Q: What does DFT-PBEsol give for monoclinic WNb3O8 [C2/m, monoclinic] (+0.75% uniaxial deformation along [010])?
A: The energy relative to the unstrained cell is 0.558 meV/atom and the uniaxial stress, positive in tension is 2.102 GPa.

Q: What does PET-OMat-S (machine-learned potential) give for orthorhombic NbHf2Y [Pmm2, orthorhombic]?
A: The lowest optical phonon at the zone centre (negative if imaginary) is -38.34 cm⁻¹.

Q: What does r2SCANh give for tetragonal SnTiSr2O6 [I4/m, tetragonal] (-1.6% uniaxial deformation along [100])?
A: The computed smallest direct gap is 4.497 eV.

Q: What does DFT-PBE give for TlAlCl4 [I4/mcm]?
A: The energy of formation is -1.30 eV/atom.